Relaxed structures from a DFT study of an adatom of O on free-standing monolayer h-BN

They can include metastable forms and reference structures, such as a clean host or a free molecule. Learned potentials proposed many of the starting structures, and made any amorphous part.

A slab (B81N81O, charge +1, net moment 1 μB), relaxed in HSE06:
163
Lattice="22.4557 0 0 -11.2278 19.4472 0 0 0 16" pbc="T T F"
B 7.491 0.003 7.121
B 9.983 0.001 7.102
B 12.475 -0.001 7.103
B 14.967 0.001 7.117
N 7.487 1.442 7.135
N 9.982 1.441 7.109
N 12.476 1.441 7.104
N 14.97 1.44 7.112
B 8.735 2.162 7.125
B 11.228 2.162 7.109
B 13.723 2.161 7.107
B 16.216 2.159 7.125
N 8.734 3.602 7.135
N 11.229 3.602 7.116
N 13.723 3.601 7.109
N 16.219 3.601 7.117
B 9.982 4.323 7.128
B 12.475 4.321 7.114
B 14.968 4.323 7.11
B 17.466 4.324 7.125
N -2.496 5.764 7.136
N 9.981 5.762 7.135
N 12.476 5.762 7.118
N 14.971 5.762 7.108
N 17.465 5.763 7.112
B -3.745 6.485 7.117
B -1.246 6.485 7.147
B 8.734 6.482 7.148
B 11.227 6.483 7.129
B 13.723 6.483 7.113
B 16.218 6.482 7.106
N -3.743 7.923 7.108
N -1.247 7.924 7.131
N 11.228 7.922 7.134
N 13.723 7.922 7.114
N 16.218 7.922 7.103
B -4.99 8.644 7.102
B -2.495 8.643 7.115
B -0.001 8.645 7.141
B 9.981 8.643 7.147
B 12.475 8.641 7.126
B 14.969 8.643 7.107
N -4.99 10.083 7.097
N -2.495 10.084 7.109
N 0 10.084 7.131
N 12.475 10.082 7.132
N 14.97 10.082 7.106
B -6.237 10.801 7.099
B -3.743 10.804 7.1
B -1.247 10.805 7.117
B 1.248 10.803 7.139
B 13.723 10.801 7.122
N -6.237 12.242 7.099
N -3.743 12.244 7.095
N -1.248 12.245 7.111
N 1.248 12.244 7.132
N 13.723 12.242 7.132
B -4.989 12.963 7.095
B -2.495 12.964 7.1
B -0.001 12.965 7.118
B 2.496 12.965 7.139
B 14.971 12.958 7.118
N -7.483 14.399 7.13
N -4.991 14.405 7.096
N -2.495 14.405 7.095
N 0 14.405 7.111
N 2.495 14.405 7.131
B -6.236 15.121 7.119
B -3.743 15.126 7.094
B -1.247 15.126 7.1
B 1.247 15.124 7.117
B 3.741 15.125 7.14
N -6.238 16.566 7.141
N -3.743 16.567 7.097
N -1.247 16.566 7.096
N 1.248 16.566 7.109
N 3.742 16.565 7.13
B -4.986 17.288 7.12
B -2.493 17.287 7.096
B -0.001 17.287 7.1
B 2.495 17.286 7.115
B 4.988 17.284 7.146
N -4.984 18.728 7.132
N -2.492 18.728 7.101
N 0.001 18.727 7.099
N 2.495 18.727 7.109
N 4.988 18.726 7.135
B 5.008 0.006 7.19
B 17.463 -0.001 7.162
N 4.993 1.443 7.217
N 17.464 1.44 7.153
B 6.243 2.165 7.175
B 18.709 2.163 7.188
N -1.25 3.609 7.21
N 3.744 3.603 7.247
N 6.239 3.603 7.179
N 18.713 3.602 7.153
B -2.495 4.325 7.162
B -0.002 4.326 7.225
B 2.496 4.324 7.244
B 4.993 4.323 7.202
B 7.487 4.323 7.156
N 0 5.764 7.18
N 2.495 5.762 7.201
N 4.991 5.763 7.185
N 7.486 5.763 7.158
B 1.248 6.483 7.181
B 3.742 6.483 7.186
B 6.24 6.484 7.169
N 1.248 7.923 7.159
N 3.743 7.923 7.171
N 6.238 7.923 7.165
N 8.733 7.923 7.152
B 2.496 8.644 7.161
B 4.991 8.642 7.167
B 7.485 8.643 7.16
N 2.495 10.084 7.152
N 4.99 10.084 7.163
N 7.485 10.083 7.164
N 9.98 10.083 7.156
B 3.742 10.804 7.156
B 6.239 10.804 7.165
B 8.733 10.802 7.167
B 11.227 10.802 7.153
N 3.743 12.244 7.151
N 6.238 12.244 7.169
N 8.733 12.244 7.182
N 11.227 12.242 7.175
B 4.99 12.963 7.16
B 7.484 12.964 7.183
B 9.981 12.961 7.199
B 12.475 12.958 7.171
N 4.99 14.405 7.158
N 7.485 14.405 7.198
N 9.98 14.403 7.245
N 12.475 14.401 7.215
B 6.237 15.124 7.179
B 8.731 15.123 7.242
B 13.727 15.107 7.188
N -8.728 16.553 7.24
N 6.236 16.565 7.178
B -7.477 17.282 7.211
B 7.481 17.287 7.223
N -7.471 18.729 7.241
N 7.477 18.725 7.209
N 19.956 1.443 7.27
B -1.247 2.173 7.3
B 3.749 2.167 7.286
N 1.247 3.603 7.28
B 11.226 15.117 7.284
N 8.731 16.566 7.278
B 8.722 19.44 7.299
B 2.557 0.024 7.412
N 2.5 1.443 7.395
N -0.013 1.468 7.441
B 1.236 2.165 7.389
N 11.228 16.56 7.394
B 12.486 17.221 7.411
B 9.971 17.294 7.388
N 9.95 18.724 7.44
N -9.917 18.69 7.611
B 22.396 0.034 7.767
O -10.515 19.035 8.906
